We ran BEEF-vdW on rescaled rev-vdW-DF2 geometries on the Ru(10-10) slab with a single Ag-for-Ru substitution at 4.6 Å depth (remark: the same calculation in rev-vdW-DF2 missed its lab check on pure metals) and found that its substitution energy (Ag taken from solid Ag, Ru returned to solid Ru) is 1.82 eV.

We ran RPBE//rev-vdW-DF2 on CH2CHCCH on Ir(211) (remark: the same calculation in rev-vdW-DF2 missed its lab check on binding energies) and found that its harmonic free energy of adsorption at 10 Pa (200 °C) is -1.33 eV, its harmonic free energy of adsorption at 10 Pa (300 °C) is -1.01 eV and its harmonic free energy of adsorption at 10 Pa (400 °C) is -0.70 eV.

When a Ga atom (bonded to 4 O at 1.83 to 1.87 Å) (the lower in coupling of 2 such) in amorphous Ga-Zn oxide (Ga:Zn = 1:1) (defect-free, quenched sample 2) is calculated with HSE06 on r2SCAN geometries (remark: such values missed their lab check; a learned potential made the glass), the quadrupole coupling C_Q of ⁷¹Ga is -14.2 MHz.

When one Cl2 molecule in amorphous SiOCN with 11 at.% H (Si40O40N18C10H14 model) (at the minimum-energy site of one simulation cell, centre 3.14 Å from the closest atom of the guest-free glass, closest contact Cl···N = 2.52 Å) is calculated with r2SCAN on r2SCAN+rVV10 geometries (remark: not checked against measurements; the glass is a bond-switching model; for the intact gas, which may also react with the glass), the solution energy (from the free gas, negative if bound) is -0.29 eV.

When a surface N atom (bonded to H and Si, and to Si of the adsorbate; donating an H bond to N; 0.1 Å below the adsorbate-free surface's top heavy atom) beside the adsorbed product of the step N-H* + SiCl4 → N-SiCl3* + HCl on NH2- and NH-covered beta-phase Si3N4(0001) (6.0 and 6.0 per nm², respectively) (surface coverage 0.67 nm⁻²) is calculated with r2SCAN ΔSCF on r2SCAN+rVV10 geometries (remark: its lab check passed, but had no case like this; the product may have lower forms), the core-level N 1s binding energy (from the vacuum level of the adsorbate-free surface, calibrated to one measured line) is 401.68 eV, the core-level N 1s binding-energy shift (relative to the substrate's own line) is 1.26 eV, the initial-state part of the N 1s shift (relative to the substrate's own line) is 0.87 eV and the final-state (screening) part of the N 1s shift (relative to the substrate's own line) is 0.39 eV.

When a surface O atom (bonded to 3 Zn, and to Si of the adsorbate; 0.2 Å above the adsorbate-free surface's top heavy atom) beside the adsorbed product of the step SiMe3(NMe2) → SiMe3* + NMe2* on unfunctionalized (10-10) face of ZnO in the wurtzite structure (surface coverage 0.75 nm⁻²) is calculated with r2SCAN on r2SCAN+rVV10 geometries (remark: the product may have lower forms), the Bader charge of O (ground state) is -1.48 e and the Bader charge of O (with the core hole, counting its charge) is -0.91 e.

When N on O's site in MgO [Fm-3m] (charge +1, spin 1, about D3d symmetry, nucleus: N with 6 Mg at 2.22 Å, part of the defect and with the most spin) is calculated with r2SCAN on HSE06 geometries (remark: in a test radical the isotropic part was over 25% off the all-electron value), the isotropic ¹⁴N hyperfine coupling a is 30.3 MHz and the axial ¹⁴N hyperfine coupling b (A∥ = a + 2b) is -17.8 MHz.

We ran LDA on Pca2₁ ZrO2 with 6.25% La on cation sites, compensated by vacancies on 1.56% of O sites ((001) thin film under +2% epitaxial strain, equal biaxial, one Zr30La2O63 SQS supercell, single-domain, Cartesian 1 along the longest lattice vector of the polar cell, 3 along +P with fluorite as the zero of polarization) (remark: not checked against measurements) and found that its piezoelectric constant d33,f of a clamped film (along its normal) is -7.20 pm/V.

When C2H2 on Mo(111) is calculated with rev-vdW-DF2 (remark: this method missed its lab check on binding energies), the harmonic free energy of adsorption at 10 Pa (200 °C) is -2.29 eV, the harmonic free energy of adsorption at 10 Pa (300 °C) is -2.03 eV and the harmonic free energy of adsorption at 10 Pa (400 °C) is -1.78 eV.

We ran PBEsol ΔSCF on r2SCAN geometries on an O atom (bonded to 3 W at 2.06 to 2.23 Å and 1 Hf at 2.06 Å; 1.2 Å outside the electrode's outer plane) in a stack of monoclinic HfO2(010) between W(110) electrodes with 5.6 more O per nm² (remark: atoms' shifts narrowly missed their lab check; one small model of the interface; the shift's zero is unsure by a few tenths of an eV) and found that its core-level O 1s binding-energy shift (relative to the mean line 3 to 5.5 Å from the metal in the monoclinic HfO2(010)) is 0.43 eV, its initial-state part of the O 1s shift (relative to the mean line 3 to 5.5 Å from the metal in the monoclinic HfO2(010)) is 1.03 eV and its final-state (screening) part of the O 1s shift (relative to the mean line 3 to 5.5 Å from the metal in the monoclinic HfO2(010)) is -0.60 eV.

When the etch step (*Si)2(*SiH)GeH + H(g) → (*Si)(*SiH)GeH2 + *Si• (H• breaking the Ge-Si back bond, from the Ge side; Ge in place of the reacting Si atom) on Si(100)-(2×1):H with one H on each dimer atom (cell area 1.18 nm²) is calculated with r2SCAN+rVV10, the zero-point correction to the reaction energy (from the separated reactants to the product) is 0.18 eV.

When the gas-phase reaction Zn(OEt)2 → Zn(OEt) + OEt is calculated with PBE0-D3(BJ), the Zn-O distance to the leaving ligand in the reactant is 1.757 Å, the total Wiberg-Mayer bond order to the leaving ligand is 0.48, the relaxed force constant of the bond that breaks is 357 N/m, the Bader charge on the leaving ligand in the reactant is -0.61 e and the electronic dissociation energy to unrelaxed fragments is 350 kJ/mol.

We ran r2SCAN+rVV10//rev-vdW-DF2 on CH3N(CH3)CHC(ads) → N(CH3)2(ads) + CHC(ads) on mixed-terminated (Al/Ni) NiAl(110) (remark: not checked against measurements) and found that its reaction energy (each species adsorbed separately) is 0.52 eV.

We ran r2SCAN on r2SCAN+rVV10 geometries on the reaction Si-CH3 + NH3 → Si-NH2 + CH4 of one molecule with one Si-CH3 bond in OSG network (SiCOH) of composition Si30C10O55H30 with a third as many CH3 groups as silicon atoms (3 typical bonds, averaged) (remark: the same calculation in r2SCAN+rVV10 missed its lab check on reaction energies; the glass is a bond-switching model) and found that its reaction energy (from the free gas and the empty glass, with the by-product removed to the gas, negative if favourable) is -0.70 eV.

We ran transition-state theory on optB88-vdW//r2SCAN+rVV10 on the reaction PhCOOH → C7H5O2* + H* (by O-H scission, with the H going to the surface's N; PhCOOH = benzoic acid) on bare (100) face of TiN (1.16 nm² surface unit cell, gas-phase pressure of 10 Pa) (remark: r2SCAN+rVV10 missed its lab check on sticking probabilities; a structure isn't fully relaxed; the path was followed in a higher electronic state; the product can fall back, so it assumes a further step that takes 1 s) and found that its log10 of the net rate per site in s⁻¹, ignoring competing reactions (150 °C) is 4.1, its log10 of the net rate per site in s⁻¹, ignoring competing reactions (250 °C) is 3.5, its log10 of the net rate per site in s⁻¹, ignoring competing reactions (350 °C) is 1.7 and its log10 of the net rate per site in s⁻¹, ignoring competing reactions (450 °C) is -0.5.

When an O atom (bonded to 3 In and 1 Ga; 3.04 Å from the defect) at an O vacancy holding one H (charge -1; as H on metal; the missing O was bonded to 1 In, 1 Ga and 1 Zn; nearest metals In at 1.7 Å, Zn at 1.8 Å, Ga at 2.3 Å, In at 3.7 Å and In at 4.2 Å) in a-InGaZnO4 at a low density of 4.75 g/cm³ is calculated with r²SCAN (remark: not checked against measurements; a learned potential made the glass; metals trap two of the electrons, and in HSE06 such forms are almost never as stable as charge +1; without the cell's charged background, about 0.2 eV higher per unit of positive charge; with the core hole its sign may differ), the initial-state O 1s binding-energy shift (relative to its element's mean in the defect-free film) is -0.50 eV and the initial-state O 1s binding-energy shift (relative to the same atom without the defect) is -0.20 eV.

When the band of the O-H stretch of hydrogen-bonded OH bonded to Ga (one mode per cell) on GaN(0001), with OH on three in four of the top Ga atoms and H2O on the rest (1.0 nm² cell) is calculated with GGA-PBEsol (remark: not checked against measurements; the slab has an unscreened polarization field; rough, from few k-points), the infrared intensity (per cell, summed over both in-plane directions) is 370 km/mol.

When tetragonal (P42/nmc) Hf0.5Zr0.5O2 with Gd on 12.5% of the cation sites, Ti on 6.25% of the cation sites and compensating vacancies on 3.12% of the O sites (stress-free, one quasi-random Hf13Zr13Gd4Ti2O62 cell) is calculated with r2SCAN+rVV10 (remark: not checked against measurements; the tetragonal cell is distorted, and is tetragonal only on average), the shortest edge of the pseudocubic cell is 5.103 Å, the middle edge of the pseudocubic cell is 5.124 Å and the longest edge of the pseudocubic cell is 5.187 Å.

When the Si-terminated fluorite NiSi2(111) / 3.2 O atoms per nm² / Si-terminated fluorite NiSi2(111) junction (listed from the bottom up, close-packed rows parallel, the two leads twinned) is calculated with r²SCAN (remark: an idealized interface), the net Bader charge per area of the O is -5.4 e/nm².

We ran r2SCAN+rVV10 on polar orthorhombic HfO2 whose cation sites are 3.12% Gd and 3.12% Sc, with 1.56% of the O sites vacant to compensate (fully relaxed, single Hf30GdScO63 SQS) and found that its effective coordination number of Gd is 6.7, its mean bond length of Gd is 2.287 Å, its effective coordination number of Hf is 6.7, its mean bond length of Hf is 2.129 Å, its effective coordination number of Sc is 5.8 and its mean bond length of Sc is 2.116 Å.

We ran HSE06 on a copper interstitial (Cu_i) in α-Al2O3 [#167] (charge 0, spin 1/2, about C1 symmetry, nucleus: O with 4 Al at 1.80 to 2.21 Å and 1 Cu at 2.22 Å, 2.21 Å from the atom with the most spin) (remark: this charge is never the stable one) and found that its net p spin on the atom (in its PAW sphere) is 0.070 electrons.

When AlN (wurtzite), Ca content 8.33% and Si content 8.33% of cation sites ((0001) film, -1% epitaxial strain, one Al40Ca4Si4N48 SQS supercell) is calculated with r2SCAN+rVV10 (remark: not checked against measurements), the static permittivity perpendicular to c (at fixed strain) is 8.22 and the static permittivity along c (at fixed strain) is 9.79.

When SiCl2OH adsorbed on Si-terminated Mo3Si(110) is calculated with RPBE//rev-vdW-DF2 (remark: the same calculation in rev-vdW-DF2 missed its lab check), the formation energy (against H2O(g), SiH4(g), HCl(g) and H2(g)) is -2.57 eV.

We ran r²SCAN on interstitial O at the asymmetric 35.4° grain boundary (1 -4 1)/(-11 -4 5) (Σ27) in fcc Rh (site ranked 3 of 146 from the most stable by a learned potential, 1.09 solute atoms per nm²) and found that its shortest O-Rh distance is 1.98 Å, its Bader charge of the O solute is -0.87 e and its Voronoi volume of the O solute is 12.7 Å³.